Computed values

Calculations on O trapped at a vacancy of Si in TaSi2 (space group P6222) with DFT (r2SCAN) (remark: not checked against measurements) yield a log₁₀(N_vac/N_host) for a trapped O fraction of 0.5 at T = 100 °C of -23.1, a log₁₀(N_vac/N_host) for a trapped O fraction of 0.5 at T = 400 °C of -13.0 and a log₁₀(N_vac/N_host) for a trapped O fraction of 0.5 at T = 800 °C of -8.3.